Calculated properties

## β-Si₃N₄(0001) slab whose surface carries 6.0 F atoms and 6.0 NH species per nm², ligand transfer F* + SOCl2 → Cl* + SOFCl, which hands Cl to a top Si atom (originally bonded to 3 N and 1 F), 1.50 nm² slab cell
ωB97M-V//r²SCAN+rVV10 with a CCSD(T) cluster correction results
remark: not checked against measurements
adsorption energy before reaction (negative if bound): -0.51 eV
reaction energy (from the separated reactants to the separated products): 0.58 eV
reaction energy (from the separated reactants to the adsorbed products, before desorption): 0.27 eV
desorption energy of the gaseous product: 0.31 eV

## atomic N adsorbed on Mo(321) precovered with 12.6 NH per nm², 1.11 nm² cell
RPBE//rev-vdW-DF2 results
remark: the same calculation in rev-vdW-DF2 missed its lab check on clean surfaces
formation energy (against NH3(g) and H2(g)): -0.21 eV
change in adsorption energy from the clean surface (positive if weaker): 0.29 eV

## (2×2)-O/Ir(111) (¼ ML, fcc hollow) after adsorption of 11.8 F per nm², 1.02 nm² slab cell
r²SCAN+rVV10 results
remark: a rebuilt layer, which a real surface needn't reach; r2SCAN+rVV10's magnetism here may be an artefact; this method missed its lab check on level shifts
work function: 8.63 eV
change in work function from the unmodified surface: 2.87 eV

## process NH₂OH + GeH(SiH₃)₃ → GeH(ONH₂)(SiH₃)₂ + SiH₄ in the aqueous phase, 1 mol dm⁻³ in pure water, undissociated forms, no explicit solvent
LC-ωPBE-D3(BJ)/SMD//B3LYP-D4 results
remark: checked against only a few measurements
Gibbs energy of reaction at 25 °C: 22.0 kJ/mol

## hydroxyl-terminated α-Al₂O₃(0001) at a bridging OH coverage of 15.3 nm⁻², C atom (in C4H10AlO; bonded to 2 H, O and C) of the adsorbed product of the step O-AlEt2* + H2O2 → O-AlEt(OEt)* + H2O (earlier: AlEt3 monomer binds at O-H and loses Et as C2H6), 0.73 nm⁻² coverage
r²SCAN ΔSCF on r²SCAN+rVV10 geometries results
remark: not checked against measurements; the product may have lower forms
core-level C 1s binding-energy shift (relative to C bonded to 3 H and C in gaseous AlEt3): 0.15 eV
initial-state part of the C 1s shift (relative to C bonded to 3 H and C in gaseous AlEt3): 0.89 eV
final-state (screening) part of the C 1s shift (relative to C bonded to 3 H and C in gaseous AlEt3): -0.74 eV

## bare (001) surface of monoclinic HfO₂, surface O atom (bonded to 3 Hf; 2.7 Å below the adsorbate-free surface's top heavy atom) beside intact adsorbed Cl2, 0.95 nm⁻² coverage
r²SCAN ΔSCF on r²SCAN+rVV10 geometries results
remark: its lab check passed, but had no case like this; the surface is metastable, as it has a lower form; partly dissociated, with a bond stretched by over 18%; at best metastable, as a reacted form is lower; a bond of the surface opens
core-level O 1s binding energy (from the vacuum level of the adsorbate-free surface, calibrated to one measured line): 535.68 eV
core-level O 1s binding-energy shift (relative to the substrate's own line): -0.37 eV
initial-state part of the O 1s shift (relative to the substrate's own line): -0.42 eV
final-state (screening) part of the O 1s shift (relative to the substrate's own line): 0.05 eV

## decomposition of SiICH₃* into SiCH₃* and I* over the Mo/Si-terminated (110) facet of MoSi₂ in its tetragonal phase
harmonic transition-state theory on rev-vdW-DF2 results
remark: this method missed its lab check on barriers; the saddle has no imaginary mode on a rigid slab
log10 of the forward rate constant in s⁻¹ (200 °C): 12.4
log10 of the forward rate constant in s⁻¹ (300 °C): 12.5
log10 of the forward rate constant in s⁻¹ (400 °C): 12.5
log10 of the backward rate constant in s⁻¹ (300 °C, per site at unit coverages): 7.9

## 2H-MoSe₂, K_Mo
DD-RSH-CAM results
distance from the K atom to its nearest neighbour, Se (charge -2): 2.79 Å
displacement of the K atom from the lattice site (charge -2): 0.03 Å

## ZrSiO₄ (I4₁/amd), N_O-P_Si pair, charge -1, spin 1/2, about C1 symmetry, nucleus: O with 1 P at 1.55 Å and 2 Zr at 2.25 to 2.27 Å, 2.27 Å from the atom with the most spin
HSE06 results
remark: this charge is never the stable one
isotropic ¹⁷O hyperfine coupling a: 6.29 MHz
axial ¹⁷O hyperfine coupling b (A∥ = a + 2b): -1.17 MHz
quadrupole coupling eQVzz/h of ¹⁷O: -5.22 MHz
field-gradient asymmetry η: 0.46
net spin on the atom (in its Voronoi cell): 0.038 electrons
net s spin on the atom (in its PAW sphere): -0.001 electrons

## vacant Ga site near the interface of Al₂O₃ on a GaAs(001) substrate with Ga termination, 0.8 Å into the GaAs from interface 1, the upper cation-terminated (001) face of GaAs against Al₂O₃, site bonded to 2 As + 2 O
HSE06 results
remark: one site in one model; includes a wider rearrangement of the stack; not converged with the cell's size; this method missed its lab check
effective correlation energy U (charge 0): -0.65 eV

## gas-phase TS for protolytic formation of SiClF₃ from SiCl₂F₂ and HF with release of HCl, singlet-state reaction
ωB97X-D3(BJ) results
H-Cl distance (forming bond): 1.47 Å
H-Cl Mayer bond order (forming bond): 0.58

## rutile TiO₂, Ni_Ti, charge +2, spin 1, about Cs symmetry, nucleus: O with 1 Ni at 1.87 Å and 2 Ti at 1.93 to 2.10 Å, 2.6 Å from the atom with the most spin
r²SCAN on HSE06 geometries results
remark: a lower, rearranged state exists; the ground state is unsure
quadrupole coupling eQVzz/h of ¹⁷O: -7.41 MHz
net spin on the atom (in its Voronoi cell): 0.054 electrons

## ZnGaInO₄ (P2/m), Sn_Ga-Zn_Ga pair, cation-ordered structure, total magnetic moment 1 μB for q = +1 and 0 μB for q = 0
DD-r²SCAN results
mass-weighted displacement ΔQ between the charge states (+1/0): 3.32 amu^½ Å
largest displacement of an atom between the charge states (+1/0): 0.19 Å

## one Na atom on suspended single-layer 1H-MoSe₂ with a vacancy cluster of one Mo plus its six nearest-neighbour Se atoms
HSE06+rVV10 on r²SCAN+rVV10 geometries results
remark: not checked against measurements; the empty opening is metastable; leaving the opening costs more
barrier to pass through the sheet from where it lands: 0.16 eV
barrier to pass through the sheet from its deepest site: 0.29 eV

## OH/H-terminated Si(100)-(2×1) (one of each per dimer, all OH on the same side of the dimer row), intact adsorbed SiMe3(OEt), 0.85 nm⁻² coverage
r²SCAN on r²SCAN+rVV10 geometries results
remark: the surface is metastable, as it has a lower form
shift of the vacuum level by the adsorbate (relative to the adsorbate-free surface): -0.72 eV

## the gas-phase dissociative ionization e⁻ + Co(vtms)(CO)2(NO) → Co(vtms)(CO)2 + NO⁺ + 2 e⁻, vtms: vinyltrimethylsilane
PBE0-D3(BJ)//ωB97X-D3(BJ) results
remark: not checked against measurements
thermochemical threshold energy at 0 K: 10.89 eV